DFT results

We ran r²SCAN on the Hf-Zr-Al compound HfZr2Al (P4/mmm) and found that its field gradient Vzz (Hf) is -1.79 ×10²¹ V/m², its field gradient's asymmetry (Hf) is 0.00, its quadrupole coupling size (Hf) is 146 MHz, its highest NQR line (Hf) is 31.3 MHz, its field gradient Vzz (Zr) is 1.31 ×10²¹ V/m² and its field gradient's asymmetry (Zr) is 0.00. When CaAu(SeO3)2 (C2/c) is calculated with r²SCAN, the mean Bader basin volume (Ca) is 12.3 Å³, the mean Bader basin volume (Au) is 21.4 Å³, the mean Bader basin volume (Se) is 14.7 Å³ and the mean Bader basin volume (O) is 15.1 Å³. When silver iridium telluride (AgIr4Te8) (F-43m) is calculated with r²SCAN+rVV10, the bulk modulus is 59 GPa. When MnPtHfO6 (P42nm) is calculated with HSE06, the computed band gap is 2.11 eV. We ran r²SCAN on Mg8Pd2Zn (C2/m) and found that its volume is 19.0 Å³ per atom. When radium uranium oxide (RaU2O7) (I4_1/amd) is calculated with r²SCAN, the hole mass (in the ab plane) is 5.7 m_e. We ran r²SCAN+U on Sr2CeMnO6 (P21/c) and found that its largest spin moment within a sphere is 2.65 μB, its mean spin splitting in the top 1 eV of filled states is 0.017 eV, its mean spin splitting in the bottom 1 eV of empty states is 0.005 eV and its best other order less best altermagnet is -0.5 meV per magnetic atom. We ran r²SCAN shifted to the HSE06 gap on Ba3ScIrO6 (R-3c) and found that its refractive index at 589 nm (across c) is 2.17 and its refractive index at 589 nm (along c) is 2.34.